Calculated properties

PoSe3 (Im-3m), (001) surface, 11.7 Å film by DFT-PBEsol -> specific surface energy 0.21 J m⁻²
L10 AuCu (P4/mmm), (101) surface, 6.6 Å film by r2SCAN+SOC (remark: doubtful: it includes the strain energy of another functional's geometry) -> specific surface energy 1.17 J m⁻²
Ge3Se2Te (P2_1/m, monoclinic), (010) surface, 4.0-Å-thick slab by DFT-r2SCAN (remark: doubtful: it includes the strain energy of another functional's geometry) -> specific surface energy 0.07 J m⁻²
BaNiGa3 (I4mm), (100) surface, 4.4 Å film by DFT-HSE06 (remark: doubtful: it includes the strain energy of another functional's geometry) -> specific surface energy 0.80 J m⁻²
Ca2CdAsBi (Cmc2_1, orthorhombic), (010) surface, 8.1-Å-thick slab by N12 -> specific surface energy 0.63 J m⁻²
Ba2HgAsSb (P2_1/m, monoclinic), (010) surface, 4.7-Å-thick slab by DFT-r2SCAN -> specific surface energy 0.55 J m⁻²
Rh8Pd (I4/mmm, tetragonal), (110) surface, 11.4-Å-thick slab by DFT-HSE06 (remark: doubtful: it includes the strain energy of another functional's geometry) -> specific surface energy 2.74 J m⁻²
Ni2GaP (P2_1/c, monoclinic), (010) surface, 8.4-Å-thick slab by DFT-HSE06 (remark: doubtful: it includes the strain energy of another functional's geometry) -> specific surface energy 1.43 J m⁻²
SrGaSiH (P3m1, trigonal), (11-20) surface, 8.3-Å-thick slab by LAK (remark: doubtful: it includes the strain energy of another functional's geometry) -> specific surface energy 0.84 J m⁻²
YScCS (P6_3mc, hexagonal), (11-20) surface, 5.3-Å-thick slab by PET-OMat-S (machine-learned potential) -> specific surface energy 1.53 J m⁻²
CaPt2Ga2 (P4/nmm), (100) surface, 6.1 Å film by HISS+SOC (remark: doubtful: it includes the strain energy of another functional's geometry) -> specific surface energy 1.17 J m⁻²
scrutinyite (plumbic oxide), (010) surface, 8.9-Å-thick slab by GAM (remark: doubtful: it includes the strain energy of another functional's geometry) -> specific surface energy 0.77 J m⁻²
Sc6AsS5 (C2/m), (010) surface, 16.5 Å film by BEEF-vdW (remark: doubtful: it includes the strain energy of another functional's geometry) -> specific surface energy 1.02 J m⁻²
SrAg2Te2 (C2/c, monoclinic), (010) surface, 8.8-Å-thick slab by HISS (remark: doubtful: it includes the strain energy of another functional's geometry) -> specific surface energy 0.50 J m⁻²
YMoN3 (Pmc21), (110) surface, 12.1 Å film by r2SCAN+D3(BJ) -> specific surface energy 1.66 J m⁻²
ZrCoGe (Pnma, orthorhombic), (001) surface, 7.1-Å-thick slab by DFT-r2SCAN -> specific surface energy 2.52 J m⁻²